First-principles data

crystal, case, functional, remark, result
"TiCl4 adsorbed on zinc-blende ZnS(110), with one H2S for each top Zn, a third of them split into SH and H", "molecular adsorption, coverage 0.82 nm⁻²", r2SCAN+rVV10, -, deformation energy of the surface 0.19 eV; deformation energy of the adsorbate 0.83 eV; interaction energy of the deformed adsorbate and surface -1.66 eV; nonlocal dispersion term of the adsorption energy -0.37 eV; zero-point energy change on adsorption 0.02 eV; highest harmonic wavenumber of the adsorbate 456 cm-1
polar o-phase (Pca21) Hf0.5Zr0.5O2 (111) film with 5 layers of metal ions and vacuum on both sides, "alternating hafnium and zirconium planes, polar along c, strained -1.5% in both in-plane directions, both faces bare", r2SCAN+rVV10, not checked against measurements, spacing between cation layers 1 and 2 (counted from the polarization's positive face) 3.000 Å; spacing between cation layers 2 and 3 (counted from the polarization's positive face) 3.009 Å; spacing between cation layers 3 and 4 (counted from the polarization's positive face) 3.009 Å; spacing between cation layers 4 and 5 (counted from the polarization's positive face) 2.999 Å
aqueous reaction HOOCCOOH + Zn(OH)(OZn(OH)(H2O)2)(H2O)2 → Zn(OH)(OC(O)(C(O)(OH)))(H2O)2 + Zn(OH)2(H2O)2, "1 M undissociated species in pure water, implicit solvent only", DLPNO-CCSD(T)/CBS//B3LYP-D4 plus ωB97M-V/SMD solvation, checked against only a few measurements, Gibbs energy of reaction at 25 °C -22.1 kJ/mol
a free-standing (-111) film of 6 cation layers cut from monoclinic (P21/c) HfO2, "bare, doped with 1 Al for Hf and 1 interstitial H per 44 Å² cell, dopants in the second cation layer", r2SCAN+rVV10, this method missed its lab check, segregation energy from the film's middle (negative if favorable) -0.264 eV per Al
substitution step from [Sn(OH)4(H2O)2] + H4SiO4 to [Sn(H3SiO4)(OH)3(H2O)2] + H2O in water, "ligand, in any protonation state: silicate", ωB97M-V/C-PCM//B3LYP-D4 with no outer waters, "not checked against measurements, and ωB97M-V/SMD's mean absolute error on binding constants is 8.1 log units", log10 of the equilibrium constant at 25 °C 2.7
Σ53 (6-41)[11-2] symmetric tilt grain boundary in CsCl-type IrAl, -, DFT (r2SCAN), -, "radius of the largest interstitial hole, to the nearest nucleus 2.20 Å"
elementary step SiH2SiH2_ad → 2 SiH2_ad on Si-terminated TaSi2(10-12), -, harmonic transition-state theory on optB88-vdW//rev-vdW-DF2, the same calculation in rev-vdW-DF2 missed its lab check on barriers, "log10 of the backward rate constant in s⁻¹ (300 °C, per site at unit coverages) 9.6"
bare Cu(111) versus amorphous SiO2 with 4.1 OH per nm², "initial uptake of MoCl5 after the inhibitor bis(dimethylamino)dimethylsilane (100 Pa; a layer with a one-molecule gap in each cell wherever it stays), precursor at 10 Pa", transition-state theory on rev-vdW-DF2//r2SCAN+rVV10 (no better than guessing on published processes), "this method missed its lab check on sticking probabilities; first steps on ideal surfaces, not a film's selectivity; one patch of a glass that a learned potential made; the slab has a lower form; this approach missed its lab check on selectivity", log10 of the uptake rate on Cu(111) over that on SiO2 (250 °C) 6.9